Calculated properties

Crystal & Space group & Case & Method & Remark & Electronic density of states near the Fermi level (within about 0.2 eV) [states/eV per atom] \\
\hline
Hf2TaRu (1 1 0) & P4/mmm & 4.5 Å thick film & r2SCAN meta-GGA & - & 0.909 \\
Ca2Pd4InSn (10-10) & P-3m1 & 3.9 Å thick film & HSE06 hybrid DFT & doubtful & 0.494 \\
TaV5W4 & P4/mmm & - & r2SCAN+SOC & - & 1.038 \\
Mg3Zn2 & Immm & (100) surface, 4.4 Å film & DFT-LDA & doubtful & 0.426 \\